Calculated properties

Q: What does optB86b-vdW give for orthorhombic Sc3Rh3Fe2CoCd3 (Imm2)?
A: The calculated band gap is 0.00 eV.

Q: What does r2SCAN+SOC give for monoclinic Ca3YPt4Cd2 (C2) (remark: doubtful: it includes the strain energy of another functional's geometry)?
A: The energy of mixing from Ca2Pt2Cd and Y2Pt2Cd in the Immm structure is -1.883 meV/atom.

Q: What does PBEsol+D3(BJ) give for cubic PbZn3S4 (P-43m)?
A: The hole mass (harmonic mean over directions) is 0.785 m_e.

Q: What does HSE06 hybrid DFT give for monoclinic Fe9Ge (C2/m) (P = 5 GPa)?
A: The net moment is 2.52 μB/atom.

Task: estimate the r2SCAN meta-GGA result for rhombohedral Li2TlPBr6 (R-3).
Answer: hole mass (harmonic mean over directions) 0.559 m_e

Task: estimate the PBEsol+D3 result for Cu2CdSiS2Se2 (Fmm2) (at 2 GPa).
Answer: volume 19.6 Å³/atom

Q: What does r2SCAN+D3(BJ) give for monoclinic V3Zn6Al2Ga (C2/m) (P = 8 GPa)?
A: The density of states within about 0.4 eV of the Fermi level is 0.304 states/eV per atom.

Task: estimate the PET-OMAD-S (machine-learned potential) result for orthorhombic LaSbS2F2 (Pmn21).
Answer: volume 19.1 Å³/atom

Task: estimate the r2SCAN+D4 result for tetragonal CsRbLi2Te2 (P4mm).
Answer: static permittivity 8.1

Q: What does DFT (PBEsol) give for tetragonal SrMgZnGa2 (I-4m2) (P = 1 GPa)?
A: The density of states within about 0.2 eV of the Fermi level is 0.415 states/eV per atom.

Task: estimate the r2SCAN meta-GGA result for orthorhombic WRuCoNi (Pmmm).
Answer: net moment 0.28 μB/atom

Task: estimate the r2SCAN meta-GGA result for OsO2 (Pa-3).
Answer: bulk modulus 342 GPa